First-principles data

Compound & Symmetry & Case & Theory & Remark & Result \\
\hline
chalcopyrite As$_{2}$GeMg & - & - & r²SCAN & - & hole mass (harmonic mean over directions) 0.196 m_e \\
rhombohedral CdO$_{4}$U & - & biaxially strained by +3% in the (0001) plane & r²SCAN+SOC & - & hole mass (harmonic mean over directions) 1.858 m_e; energy relative to the unstrained cell 13.56 meV/atom; mean in-plane stress, positive in tension 5.447 GPa \\
triclinic As$_{4}$O$_{7}$S & P$\bar{1}$ & at p = 3 GPa & rev-vdW-DF2 & - & hole mass (harmonic mean over directions) 1.105 m_e \\
rhombohedral AsHSr & R3m & biaxially strained by +1.5% in the (0001) plane & vdW-DF-cx & - & hole mass (harmonic mean over directions) 0.233 m_e; energy relative to the unstrained cell 2.244 meV/atom; mean in-plane stress, positive in tension 1.083 GPa \\
monoclinic C$_{12}$H$_{6}$Se$_{6}$ & C2/c & - & vdW-DF3-opt1 & doubtful & hole mass (harmonic mean over directions) 3.613 m_e \\
orthorhombic Al$_{4}$InP$_{2}$Sb$_{3}$ & Imm2 & +1.5% axial strain in the [001] direction & r²SCAN & - & hole mass (harmonic mean over directions) 0.234 m_e; energy relative to the unstrained cell 1.232 meV/atom; uniaxial stress, positive in tension 1.009 GPa \\
K3Na2AuO2Te & P-4m2 & -1% biaxial strain in the (001) plane & HLE17 & - & hole mass (harmonic mean over directions) 1.364 m_e \\
K2Li2HfS4 & C2/m & on the lattice of K2Li2HfSe4 & SCAN & doubtful & hole mass (harmonic mean over directions) 0.813 m_e \\
monoclinic O$_{8}$P$_{2}$PbZr & C2/m & constrained to the BaZrP$_{2}$O$_{8}$ lattice & GGA-PBEsol & doubtful & hole mass (harmonic mean over directions) 3.189 m_e \\
tetragonal C$_{8}$H$_{32}$N$_{4}$O$_{16}$P$_{4}$ & I$\bar{4}$ & at p = 4 GPa & TASK & doubtful & hole mass (harmonic mean over directions) 6.328 m_e \\
HgPb4S3Se2 & I4/mmm & - & LAK & - & hole mass (harmonic mean over directions) 0.477 m_e \\
Hg3ZnS3Te & Pm & - & mBJ & - & hole mass (harmonic mean over directions) 0.295 m_e; median energy of the optical transitions 4.776 eV \\
triclinic Cl$_{2}$GaI$_{2}$Y & P$\bar{1}$ & biaxially strained by -2% in the (001) plane & r²SCAN+rVV10 & - & hole mass (harmonic mean over directions) 0.726 m_e; energy relative to the unstrained cell 2.296 meV/atom; mean in-plane stress, positive in tension -0.527 GPa \\
orthorhombic Br$_{2}$Sn & Pnma & -1.5% axial strain in the [001] direction & rSCAN & doubtful & hole mass (harmonic mean over directions) 0.805 m_e \\
rhombohedral Sc$_{6}$SnTe$_{10}$ & R$\bar{3}$m & - & r²SCAN+D3(BJ) & - & hole mass (harmonic mean over directions) 0.652 m_e \\
rhombohedral BrF$_{2}$Rb & R$\bar{3}$m & constrained to the CsBrF$_{2}$ lattice & MGGAC & doubtful & hole mass (harmonic mean over directions) 4.739 m_e \\
monoclinic AsCaPRb$_{2}$Sr & Pm & -1.5% axial strain in the [100] direction & r²SCAN & - & hole mass (harmonic mean over directions) 1.070 m_e; energy relative to the unstrained cell 0.725 meV/atom; uniaxial stress, positive in tension -0.404 GPa \\
orthorhombic Al$_{3}$As$_{4}$In$_{2}$P & Imm2 & - & TASK & - & hole mass (harmonic mean over directions) 0.266 m_e \\
monoclinic AsGaO$_{4}$ & C2/m & - & GGA-PBEsol & doubtful & hole mass (harmonic mean over directions) 5.244 m_e \\
Ca2Nb2O7 & C2/m & +1% biaxial strain in the (001) plane & GGA-PBEsol & doubtful & hole mass (harmonic mean over directions) 1.798 m_e \\
triclinic CH$_{3}$N$_{3}$O$_{2}$S & P$\bar{1}$ & - & r²SCAN+D3(BJ) & doubtful & hole mass (harmonic mean over directions) 4.454 m_e \\
B-O$_{5}$Ta$_{2}$ & - & - & GGA-PBEsol & - & hole mass (harmonic mean over directions) 3.866 m_e \\
cubic As$_{4}$Sn$_{3}$ & P$\bar{4}$3m & at p = 3 GPa & PBEsol+D3 & doubtful: the gap is so narrow that the bands may be inverted & hole mass (harmonic mean over directions) 0.299 m_e \\
cubic Cs$_{6}$NbS$_{8}$Ta & P$\bar{4}$3m & - & HLE17 & - & hole mass (harmonic mean over directions) 3.010 m_e \\
zircon-type LaO$_{4}$V & - & - & rSCAN & doubtful & hole mass (harmonic mean over directions) 1.546 m_e \\
rhombohedral Cl$_{6}$Na$_{2}$Pd & R$\bar{3}$ & - & r²SCAN-L & doubtful & hole mass (harmonic mean over directions) 1.587 m_e \\
Li3LuAs2 & P-3m1 & - & MGGAC & - & hole mass (harmonic mean over directions) 0.322 m_e \\
scheelite-type CaMoO4 & I41/a & -0.8% biaxial strain in the (100) plane & r²SCAN & doubtful & hole mass (harmonic mean over directions) 2.127 m_e \\
C22H12S4 & P-1 & - & MS0 & doubtful & hole mass (harmonic mean over directions) 4.013 m_e \\
orthorhombic BeSeTe$_{3}$Zn$_{3}$ & Amm2 & - & GGA-PBEsol & - & hole mass (harmonic mean over directions) 0.225 m_e; shear modulus (Hill average) 28.39 GPa; Young's modulus (Hill average) 72.91 GPa; Poisson's ratio (Hill average) 0.284; longitudinal speed of sound in a polycrystal 4.124 km/s \\
triclinic C$_{22}$H$_{24}$O$_{4}$ & P$\bar{1}$ & - & DFT-LDA & doubtful & hole mass (harmonic mean over directions) 7.243 m_e \\
CdAl4P4Te & R3m & - & r²SCAN & - & hole mass (harmonic mean over directions) 0.408 m_e \\